Simulation summary

According to DD-PBE0 on HSE06 geometries, a Ga–O defect pair (Ga_{In}–Oᵢ) in bixbyite In₂O₃ (charge +1, spin 1/2, on the In site with 6 O at a mean 2.19 Å, about C1 symmetry, nucleus: In with 6 O at 2.13 to 2.24 Å, 4.7 Å from the atom with the most spin) (remark: the isotropic part lacks core polarization) has a ¹¹⁵In isotropic hyperfine constant of -7.62 MHz and an axial hyperfine parameter b for indium-115 (with A∥ = a + 2b) of 1.12 MHz.